Simulation summary

ωB97M-V/SMD//B3LYP-D4 run on the second transition state in the aqueous cleavage of the Ga-N bond of Ga(NH2)2(NH3)-NHGa(NH2)2(NH3) (a cluster model of GaN) by H2O2 (keeping its O-O bond), 3 further explicit waters, etchant at 1 mol/L, a path on which the metal first binds the new group; at this point: Ga-N breaks finished: Ga-N WBO (bond to leaving group) = 0.11, IAO partial charge of the central Ga = 1.20 e, IAO partial charge of the leaving nitrogen atom = -1.00 e